| crystal | symmetry | case | functional | density of states within about 0.2 eV of the Fermi level [states/eV per atom] | energy relative to the unstrained cell [meV/atom] | uniaxial stress, positive in tension [GPa] |
|---|---|---|---|---|---|---|
| NiPtSi | P3m1 | uniaxially strained by +1.2% along [1$\bar{1}$00] | HSEsol | 0.297 | 1.094 | 1.745 |